Computed values

Q: What does LAK on r2SCAN geometries give for a Zn atom (bonded to 4 O; 2.45 Å from the defect) at interstitial H (charge -1; as a hydroxyl; nearest metals Zn at 2.4 Å, In at 2.4 Å, Zn at 2.4 Å, In at 2.5 Å and Zn at 2.9 Å) in a-InGaZnO (In:Ga:Zn = 5:1:6) (remark: such values missed their lab check; a learned potential made the glass; the structure isn't a minimum in HSE06; it may ionize in a larger cell; metals trap two of the electrons, and in HSE06 such forms are almost never as stable as charge +1)?
A: The quadrupole coupling C_Q of ⁶⁷Zn is 27.8 MHz.

Q: What does r2SCAN give for a Zn atom (bonded to 3 O; to 4 O without the defect; 2.47 Å from the defect) at an O vacancy (charge +2; the missing O was bonded to 4 Zn; nearest metals Zn at 2.4 Å, Zn at 2.5 Å, Zn at 2.7 Å, Zn at 2.8 Å and Zn at 3.2 Å) in amorphous Ga-Zn-O with Ga:Zn = 1:2 (remark: such values missed their lab check; a learned potential made the glass)?
A: The quadrupole coupling C_Q of ⁶⁷Zn is 48.7 MHz and the field-gradient asymmetry η is 0.68.

Q: What does LAK on r2SCAN geometries give for a Zn atom (bonded to 4 O; 2.93 Å from the defect) at interstitial H (charge -1; as a hydroxyl; nearest metals Zn at 2.3 Å, Zn at 2.4 Å, Zn at 2.5 Å, Ga at 2.5 Å and Zn at 2.7 Å) in amorphous Ga-Zn-O with Ga:Zn = 1:5 (remark: such values missed their lab check; a learned potential made the glass; metals trap two of the electrons, and in HSE06 such forms are almost never as stable as charge +1; includes a lasting rearrangement of the glass)?
A: The quadrupole coupling C_Q of ⁶⁷Zn is 21.9 MHz.

Task: estimate the LAK on r2SCAN geometries result for a Zn atom (bonded to 5 O; to 4 O without the defect; 3.83 Å from the defect) at an O vacancy with one H 2.2 Å away (charge -1; as H on metal; the missing O was bonded to 2 In and 1 Zn; the metals nearest to the vacant site are Zn at 1.7 Å, In at 1.7 Å, In at 1.9 Å, Zn at 3.1 Å and Zn at 3.5 Å) in amorphous In-Zn-O with In:Zn = 1:1 (remark: such values missed their lab check; a learned potential made the glass; it may ionize in a larger cell; metals trap two of the electrons, and in HSE06 such forms are almost never as stable as charge +1).
Answer: quadrupole coupling C_Q of ⁶⁷Zn -38.2 MHz

Q: What does r2SCAN give for a Zn atom (bonded to 4 O; 3.92 Å from the defect) at an O vacancy holding two H (charge +2; as one H on metal and a hydroxyl; the missing O was bonded to 2 In and 1 Zn; nearest metals Zn at 1.9 Å, In at 2.0 Å, In at 2.0 Å, In at 3.2 Å and Zn at 3.9 Å) in amorphous In-Zn-O with In:Zn = 1:2 (remark: such values missed their lab check; a learned potential made the glass)?
A: The quadrupole coupling C_Q of ⁶⁷Zn is 22.2 MHz and the field-gradient asymmetry η is 0.63.

Task: estimate the r2SCAN result for a Zn atom (with a share of the trapped electrons; neighbours O at 1.99, 2.02 and 2.05 Å; nearest metal In at 2.74 Å; 3.77 Å from the defect) at interstitial H (charge -1; as a hydroxyl; nearest metals Zn at 2.4 Å, Zn at 2.5 Å, Zn at 2.7 Å, Zn at 2.8 Å and In at 2.8 Å) in amorphous In-Zn-O with In:Zn = 1:5 (remark: such values missed their lab check; a learned potential made the glass; it may ionize in a larger cell; metals trap two of the electrons, and in HSE06 such forms are almost never as stable as charge +1; includes a lasting rearrangement of the glass).
Answer: quadrupole coupling C_Q of ⁶⁷Zn 13.4 MHz and field-gradient asymmetry η 0.19

Task: estimate the LAK on r2SCAN geometries result for a Zn atom (bonded to 4 O at 1.97 to 2.00 Å) in amorphous In-Ga-Zn oxide (In:Ga:Zn = 2:1:3) (defect-free, quenched sample 4) (remark: such values missed their lab check; a learned potential made the glass).
Answer: quadrupole coupling C_Q of ⁶⁷Zn -9.7 MHz